DFT results

crystal; system; functional; length of the newly formed H–Ga bond in the product [Å]
otherwise H-covered Si(001)-2×1, with its top layer of Ge; "reaction Ga(C2H5)2* → GaH(C2H5)* + C2H4(g) (β-hydride elimination; the group's β H atom goes to the Ga atom that bore the alkyl) at the two atoms of one dimer (Ge-Ga(C2H5)2 and Ge-H), periodic cell with a 2.36 nm² cross section"; r²SCAN+rVV10; 1.56